Simulation summary

Formula & Case & Functional & Remark & Result \\
\hline
bond-breaking step CH$_{3}$CH$_{2}$I* → CH$_{2}$CH$_{2}$I* + hydrogen adatom on molybdenum (110) with a preadsorbed (CH$_{3}$)$_{3}$CN density of 2.9 nm⁻² & in-plane cell area 1.75 nm² & harmonic transition-state theory on rev-vdW-DF2 & this method missed its lab check on clean surfaces' barriers; the barrier may be too high, as the path starts above the reactants' lowest state; the path may rise further; any barrier to entering the layer is left out; only an estimate, as no saddle converged; further bonds break past the saddle & log10(reaction probability per collision from the gas) at 300 °C, site blocking by the layer ignored -2.0 \\
MoO$_{2}$Cl$_{2}$* → MoOCl$_{2}$* + O* step on Si-terminated t-MoSi$_{2}$(112) at a CH$_{3}$ precoverage of 6.5 nm⁻² & in-plane cell area 1.24 nm² & harmonic transition-state theory on r2SCAN+rVV10//rev-vdW-DF2 & the same calculation in rev-vdW-DF2 missed its lab check on clean surfaces' barriers; the layer has a lower arrangement that the search missed; the surface itself rearranges; the layer rearranges into a higher form than its reference, and a lower one may exist; may include a further rebuilding of the surface; may be too fast, as any rise to the separated fragments isn't counted & log10(reaction probability per collision from the gas) at 300 °C, site blocking by the layer ignored 0.0 \\
SiCl$_{4}$* dissociation to SiCl$_{3}$* + Cl* over F-precovered (13.2 nm⁻²), Si-terminated C54-TiSi$_{2}$(111) & in-plane cell area 1.36 nm² & harmonic transition-state theory on r2SCAN+rVV10//rev-vdW-DF2 & the same calculation in rev-vdW-DF2 missed its lab check on clean surfaces' barriers; the layer has a lower arrangement that the search missed; the barrier may be too high, as the path starts above the reactants' lowest state; the surface itself rearranges; counts from the reactant's rearranged layer; the top may be too high, as its layer is in a higher form than the reactant's; the search may have missed a lower arrangement of the layer; may include a further rebuilding of the surface; the layer is metastable; may be too fast, as any rise to the separated fragments isn't counted & log10(reaction probability per collision from the gas) at 300 °C, site blocking by the layer ignored -26.0 \\
surface reaction RhCl(CO)$_{2}$(ads) → Rh(CO)$_{2}$(ads) + Cl(ads) on Al/Rh-terminated RhAl(110) initially covered with CH$_{3}$ at 5.9 per nm² & in-plane cell area 1.01 nm² & harmonic transition-state theory on optB88-vdW//rev-vdW-DF2 & the same calculation in rev-vdW-DF2 missed its lab check on clean surfaces' barriers; any barrier to entering the layer is left out; no saddle, as the path falls straight to the products; may be too fast, as any rise to the separated fragments isn't counted & log10(reaction probability per collision from the gas) at 300 °C, site blocking by the layer ignored 0.0 \\
Al(CH$_{3}$)$_{2}$Cl* → Al(CH$_{3}$)Cl* + CH$_{3}$* on Al-terminated RuAl(100) with 11.2 CO nm⁻² preadsorbed & in-plane cell area 1.07 nm² & harmonic transition-state theory on RPBE//rev-vdW-DF2 & the layer rearranges into a higher form than its reference, and a lower one may exist; the barrier may be far too high, as the top wasn't joined to the reactant; no saddle, as the path falls straight to the products; may be too fast, as any rise to the separated fragments isn't counted & log10(reaction probability per collision from the gas) at 300 °C, site blocking by the layer ignored -62.7 \\
reaction Rh(acac)(cod)* → Rh(CH3C(O)CHC(CH2)O)(cod)* + H* on Rh(211) precovered with 11.2 H per nm² & 1.78 nm² cell, acac: acetylacetonate, cod: 1,5-cyclooctadiene & harmonic transition-state theory on rev-vdW-DF2 & this method missed its lab check on clean surfaces' barriers; any barrier to entering the layer is left out; may be too fast, as any rise to the separated fragments isn't counted & log10(reaction probability per collision from the gas) at 300 °C, site blocking by the layer ignored 0.0 \\
the reaction Si3H8* → SiH3SiH2SiH2* + H* on Si-terminated MnP-type RhSi(011) (axes b < a < c) precovered with 10.1 F per nm² & 1.58 nm² cell & harmonic transition-state theory on RPBE//rev-vdW-DF2 & the layer has a lower arrangement that the search missed; the surface itself rearranges; counts from the reactant's rearranged layer; may include a further rebuilding of the surface; a lower path, on which other bonds change too, may exist; the barrier may be too low, as DFT didn't follow the whole path; any barrier to entering the layer is left out; DFT didn't follow the whole path & log10(reaction probability per collision from the gas) at 300 °C, site blocking by the layer ignored -14.1 \\
reaction NiCp2* → Ni(Cp)* + (Cp)* on Ni/Si-terminated NiSi(111) precovered with 7.8 Ni per nm² & in-plane cell area 1.54 nm² & harmonic transition-state theory on r2SCAN+rVV10//rev-vdW-DF2 & the same calculation in rev-vdW-DF2 missed its lab check on clean surfaces' barriers; may be too fast, as any rise to the separated fragments isn't counted & log10 of the reactive uptake coefficient per gas-surface collision at T = 300 °C 0.0 \\
the reaction Al(CH3)2Cl* → Al(CH3)2* + Cl* on Al-terminated θ-CuAl2(001) precovered with 3.8 (Cp) per nm² & 1.83 nm² cell & harmonic transition-state theory on rev-vdW-DF2 & this method missed its lab check on clean surfaces' barriers; the barrier may be far too high, as the path may not begin at the reactant's lowest pose; the surface itself rearranges; the layer rearranges into a higher form than its reference, and a lower one may exist; the search may have missed a lower arrangement of the layer; any barrier to entering the layer is left out; only an estimate, as no saddle converged; may be too fast, as any rise to the separated fragments isn't counted & log10(reaction probability per collision from the gas) at 300 °C, site blocking by the layer ignored -7.9 \\
reaction Ru(cymene)(tmm)* → Ru(CH2C(CH)CH2)(cymene)* + H* on Ru(0001) precovered with 7.5 O per nm² & 1.59 nm² cell, cymene: p-cymene, tmm: trimethylenemethane & harmonic transition-state theory on optB88-vdW//rev-vdW-DF2 & the same calculation in rev-vdW-DF2 missed its lab check on clean surfaces' barriers; any barrier to entering the layer is left out; may be too fast, as any rise to the separated fragments isn't counted & log10(reaction probability per collision from the gas) at 300 °C, site blocking by the layer ignored 0.0 \\
the reaction Pt(CH3)3(Cp)* → Pt(CH2)(CH3)2(Cp)* + H* on Si-terminated PtSi(011) (axes b < a < c) precovered with 5.7 I per nm² & 1.58 nm² cell & harmonic transition-state theory on optB88-vdW//rev-vdW-DF2 & the same calculation in rev-vdW-DF2 missed its lab check on clean surfaces' barriers; may be too fast, as any rise to the separated fragments isn't counted & log10(reaction probability per collision from the gas) at 300 °C, site blocking by the layer ignored -22.1 \\
reaction Co(tmeda)Cl2* → Co(CH3N(CH2)CH2CH2N(CH3)CH3)Cl2* + H* on Si-terminated CoSi2(111) precovered with 8.1 Cl per nm² & 1.49 nm² cell, tmeda: tetramethylethylenediamine & harmonic transition-state theory on optB88-vdW//rev-vdW-DF2 & the same calculation in rev-vdW-DF2 missed its lab check on clean surfaces' barriers; the barrier may be far too high, as the path may not begin at the reactant's lowest pose; the surface itself rearranges; may be too fast, as any rise to the separated fragments isn't counted & log10(reaction probability per collision from the gas) at 300 °C, site blocking by the layer ignored -18.0 \\
N$_{2}$H$_{4}$* → NH$_{2}$NH* + H* on Ir(111) with 2.5 nm⁻² of preadsorbed N,N'-dimethylacetamidinate & 1.61 nm² cell, Me-amd: N,N'-dimethylacetamidinate & harmonic transition-state theory on r2SCAN+rVV10//rev-vdW-DF2 & the same calculation in rev-vdW-DF2 missed its lab check on clean surfaces' barriers; any barrier to entering the layer is left out & log10(reaction probability per collision from the gas) at 300 °C, site blocking by the layer ignored 0.0 \\
splitting of surface-bound Co(CH$_{2}$CHCH$_{2}$)(CO)$_{3}$ into surface-bound Co(CH$_{2}$CHCH)(CO)$_{3}$ and H on the Co/Si-terminated (100) face of CoSi already carrying 20.5 adsorbed cobalt atoms per square nanometer & in-plane cell area 1.56 nm² & harmonic transition-state theory on RPBE//rev-vdW-DF2 & may include the slab's own magnetism; DFT didn't follow the whole path; may be too fast, as any rise to the separated fragments isn't counted & log10 of the reactive uptake coefficient per gas-surface collision at T = 300 °C -1.9 \\
reaction Al(C2H5)3* → Al(C2H5)2* + C2H5* on Al/Ni-terminated NiAl(110) precovered with 3.0 Me-amd per nm² & 1.64 nm² cell, Me-amd: N,N'-dimethylacetamidinate & harmonic transition-state theory on RPBE//rev-vdW-DF2 & the barrier may be too high, as the path starts above the reactants' lowest state; may be too fast, as any rise to the separated fragments isn't counted & log10(reaction probability per collision from the gas) at 300 °C, site blocking by the layer ignored -53.3 \\
reaction Si$_{3}$H$_{8}$* → SiH$_{3}$SiH$_{2}$SiH$_{2}$* + H* on Ni-terminated δ-Ni$_{2}$Si(100) (axes b < a < c) precovered with 2.9 CH$_{2}$CHCH$_{2}$ per nm² & in-plane cell area 1.05 nm² & harmonic transition-state theory on r2SCAN+rVV10//rev-vdW-DF2 & the same calculation in rev-vdW-DF2 missed its lab check on clean surfaces' barriers; the layer rearranges into a higher form than its reference, and a lower one may exist & log10(reaction probability per collision from the gas) at 300 °C, site blocking by the layer ignored 0.0 \\
the reaction AlH3(N(CH3)3)* → AlH3* + N(CH3)3* on Al-terminated Al3Ta(110) precovered with 15.1 F per nm² & 1.4 nm² cell & harmonic transition-state theory on rev-vdW-DF2 & this method missed its lab check on clean surfaces' barriers; the layer has a lower arrangement that the search missed; the surface itself rearranges; counts from the reactant's rearranged layer; the top may be too high, as its layer is in a higher form than the reactant's; the search may have missed a lower arrangement of the layer; may include a further rebuilding of the surface; any barrier to entering the layer is left out; only an estimate, as no saddle converged; may be too fast, as any rise to the separated fragments isn't counted & log10(reaction probability per collision from the gas) at 300 °C, site blocking by the layer ignored -0.2 \\
Al(CH$_{3}$)$_{3}$* → Al(CH$_{3}$)$_{2}$* + CH$_{3}$* on Pt(111) & - & harmonic transition-state theory on rev-vdW-DF2 & this method missed its lab check on barriers; a reactant or product has no intact minimum; further bonds break past the saddle & log10 of the reactive uptake coefficient per gas-surface collision at T = 300 °C 0.0 \\
elementary step SiHCl$_{3}$* → SiHCl$_{2}$* + Cl* on the Ir-precovered (19.1 per nm²) Si-terminated IrSi(011) surface, axes b < a < c & in-plane cell area 1.57 nm² & harmonic transition-state theory on optB88-vdW//rev-vdW-DF2 & the same calculation in rev-vdW-DF2 missed its lab check on clean surfaces' barriers; the surface itself rearranges; the saddle is mainly another motion than the bond's breaking & log10 of the reactive uptake coefficient per gas-surface collision at T = 300 °C -0.6 \\
MoO$_{2}$Cl$_{2}$* → MoOCl$_{2}$* + O* on Si-terminated Mo$_{3}$Si(110) with 8.9 Si/nm² preadsorbed & in-plane cell area 1.35 nm² & harmonic transition-state theory on optB88-vdW//rev-vdW-DF2 & the same calculation in rev-vdW-DF2 missed its lab check on clean surfaces' barriers; may be too fast, as any rise to the separated fragments isn't counted & log10 of the reactive uptake coefficient per gas-surface collision at T = 300 °C 0.0 \\